{"formula": "monoclinic C10H20Br2GeS4", "sg": "P2/c", "xc": "r2SCAN+rVV10", "heat of formation [eV per atom]": -0.2}
{"formula": "Sr8In", "sg": "I4/mmm", "xc": "DFT-r2SCAN", "heat of formation [eV per atom]": -0.1}
{"formula": "Cs3TcN3", "sg": "C2/m", "xc": "r2SCAN+rVV10", "heat of formation [eV per atom]": -0.4}
{"formula": "CsAsTe2", "sg": "P21/c", "xc": "r2SCAN+rVV10", "heat of formation [eV per atom]": -0.6}
{"formula": "Na2NiOsO6", "sg": "P21/c", "xc": "r2SCAN+U", "heat of formation [eV per atom]": -1.4}
{"formula": "cubic ZnCuPtMn", "sg": "F-43m", "xc": "DFT-r2SCAN", "heat of formation [eV per atom]": -0.4}
{"formula": "RbMnBr2Cl", "sg": "R-3m", "xc": "r2SCAN+U+rVV10", "heat of formation [eV per atom]": -1.7}
{"formula": "tetragonal CoFeHf2", "sg": "P4/mmm", "xc": "DFT-r2SCAN", "heat of formation [eV per atom]": -0.3}
{"formula": "tetragonal Au2Pd2V", "sg": "I4/mmm", "xc": "DFT-r2SCAN", "heat of formation [eV per atom]": -0.2}
{"formula": "cubic InNbRu2", "sg": "Fm-3m", "xc": "DFT-r2SCAN", "heat of formation [eV per atom]": -0.4}
{"formula": "Ca2Ir3CuGe4", "sg": "P-4m2", "xc": "DFT-r2SCAN", "heat of formation [eV per atom]": -0.6}
{"formula": "tetragonal Ru3Ta2Ca", "sg": "P4/mmm", "xc": "DFT-r2SCAN", "heat of formation [eV per atom]": -0.3}
{"formula": "trigonal CoCd2Br6", "sg": "P-31m", "xc": "r2SCAN+U+rVV10", "heat of formation [eV per atom]": -0.9}
{"formula": "rhombohedral Rh3NiLa2", "sg": "R-3m", "xc": "DFT-r2SCAN", "heat of formation [eV per atom]": -0.7}
{"formula": "tetragonal GaPt2CaGe", "sg": "P4/nmm", "xc": "DFT-r2SCAN", "heat of formation [eV per atom]": -0.9}
{"formula": "monoclinic LaKP2S6", "sg": "P21/c", "xc": "DFT-r2SCAN", "heat of formation [eV per atom]": -1.2}
{"formula": "LiAcNI", "sg": "R3m", "xc": "r2SCAN+rVV10", "heat of formation [eV per atom]": -1.3}
{"formula": "ZrTa3C4", "sg": "Pm-3m", "xc": "DFT-r2SCAN", "heat of formation [eV per atom]": -0.8}
{"formula": "triclinic C22H26CdCl2N6O12", "sg": "P-1", "xc": "r2SCAN+rVV10", "heat of formation [eV per atom]": -0.2}
{"formula": "monoclinic VSr2F6", "sg": "P21/c", "xc": "r2SCAN+U", "heat of formation [eV per atom]": -3.8}
{"formula": "cubic Cr5MgSe8", "sg": "F-43m", "xc": "DFT-r2SCAN", "heat of formation [eV per atom]": -0.9}
{"formula": "KVO3", "sg": "P21/m", "lab value": "KVO3 (orthorhombic, Pbcm): formation enthalpy = -2.425 eV/atom", "xc": "DFT-r2SCAN", "heat of formation [eV per atom]": -2.5}
{"formula": "hexagonal In2RuLa6", "sg": "P-62m", "xc": "DFT-r2SCAN", "heat of formation [eV per atom]": -0.4}
{"formula": "tetragonal In7Sr2Si", "sg": "P-4m2", "xc": "DFT-r2SCAN", "heat of formation [eV per atom]": -0.3}